Computed values

Sn4Ga3AgSr2 (P-4m2); DFT-r2SCAN; mean Bader charge (Sr) 1.43 e; mean Bader charge (Ag) -0.54 e; mean Bader charge (Ga) -0.26 e; mean Bader charge (Sn) -0.39 e